First-principles data

r2SCAN ΔSCF on HSE06+D3(BJ) geometries gives an S atom (bonded to 3 W at 2.37 Å; 3.2 Å from the defect's centre; 1.4 Å into the monolayer WS2 from the other interface) at an S vacancy (charge 0; 1.5 Å into the monolayer WS2 from the interface) in a stack of 1L WS2 covered by amorphous HfO2 (remark: atoms' shifts narrowly missed their lab check; one small model of the interface) a ΔE_B(S 2p) relative to the mean defect-free monolayer WS2 line of -0.13 eV.
r2SCAN ΔSCF predicts that a S_O-H_i pair in monoclinic HfO2 (charge +3, on the O site with 3 Hf at 2.04 to 2.14 Å, atom: S with 1 O at 1.70 Å and 4 Hf at 2.50 to 3.23 Å, part of the defect) (remark: such values missed their lab check, which had only other elements) has a S 2p core-level shift with respect to S_O in the 0 charge state of 3.51 eV, an initial-state contribution to the S 2p core-level shift relative to substitutional S on the O site in charge state 0 of 3.39 eV and a final-state contribution to the S 2p core-level shift relative to S on the O site in charge state 0 of 0.12 eV.